DFT-HSE06 gives oxygen vacancy in amorphous In–Ga–Zn–O (In:Ga:Zn = 10:1:1) (average over sites) (remark: a learned potential made the glass; probably too shallow; leaves out levels buried in the valence band, so may be too shallow; some of its traps are shallow in r2SCAN, and may ionise in a larger cell) a filled KS defect level referenced to the conduction-band minimum, charge 0 of -0.87 eV.

HSE06 (relaxed in HSE06) gives an O vacancy occupied by a single H atom in a-InGaZnO4 (average over sites) (remark: a learned potential made the glass; not checked against measurements; leaves out levels buried in the valence band, so may be too shallow; some of its traps are shallow in r2SCAN, and may ionise in a larger cell) a filled KS defect level referenced to the conduction-band minimum, charge -1 of -0.86 eV.